Computed values

rhombohedral MgB₂SiO₆ in R3̄; AFQMC; cohesive energy 6.337 eV/atom
tetragonal AuCsC₂ in P4/mmm; AFQMC; cohesive energy 4.704 eV/atom